First-principles data

Formula, Space group, Case, Method, Mean transverse strain [%]
InN₂Sc, R3̄m, +0.75% strain applied along the [0001] axis, DFT-PBE, -0.140
PtS₆SnTa, P3m1, -2% strain applied along the [11̄00] axis, rev-vdW-DF2, 0.644
Hf₂N₅Zr₃, R3̄m, +2.4% strain applied along the [11̄00] axis, DFT-PBEsol, -0.667
γ-TiCu, P4/nmm, -0.75% uniaxial strain along [110], DFT (r2SCAN), 0.224
Ge₃Sn, R3m, +2% strain applied along the [0001] axis, DFT-PBEsol, -0.366
Co₄Fe₇Ni₃, P4/mmm, +1% strain applied along the [001] axis, DFT-PBE, -0.497
AlInN₂, P3m1, -1.5% strain applied along the [0001] axis, DFT-PBEsol, 0.434
HfTiZr2O8, P-42m, -1.5% uniaxial strain along [001], DFT-PBE, 0.440
Al₄SSeTe₂, P3m1, +2% strain applied along the [11̄00] axis, PBE+D3(BJ), -0.461
Hf2NbN3, P-3m1, +4.5% uniaxial strain along [0001], DFT-PBEsol, -1.366
ScInAl2O6, R3, -4.5% uniaxial strain along [0001], DFT-PBE, 0.801
Hg₄SeTe₃, R3m, +1% strain applied along the [0001] axis, DFT-PBE, -0.270
As₂Ga₂InP, P3m1, +1% strain applied along the [112̄0] axis, DFT-PBE, -0.250
chalcopyrite magnesium silicon nitride, -, +0.8% strain applied along the [001] axis, DFT-PBE, -0.301
AlGa₂P₃, P3m1, +1% strain applied along the [0001] axis, DFT-PBEsol, -0.193
Cs₂GeI₆Sn, P4/m, -3% strain applied along the [001] axis, DFT-PBE, 0.830
NbRuCoAl, P4mm, +1% uniaxial strain along [001], DFT-PBEsol, -0.332
S₃SeW₂, P3m1, +2% strain applied along the [112̄0] axis, PBE+D3(BJ), -0.341
ClHg₂I, I4mm, +1% strain applied along the [110] axis, r²SCAN+D3(BJ), -0.055
β-quartz silicon dioxide, -, -0.75% strain applied along the [11̄00] axis, DFT-PBEsol, 0.242
AlBNP, P-6m2, -4.5% uniaxial strain along [11-20], PBE+D3(BJ), 0.690
Al3P2As, P3m1, +0.5% uniaxial strain along [0001], DFT-PBEsol, -0.107
AlGa₄InN₆, P3m1, -1% strain applied along the [0001] axis, DFT-PBEsol, 0.223
IrScSi₃, I4mm, +3% strain applied along the [110] axis, DFT-PBEsol, -1.011